Compound, Symmetry, Theory, Average volume per atom [Å³/atom]
W3Ga, No. 223, LDA, 14.8